Calculated properties

1. RhLiS2 (R-3m): r2SCANh (remark: the crystal is unstable) ΔE_rxn for hydrolytic decomposition yielding H2S -0.12 eV per H₂O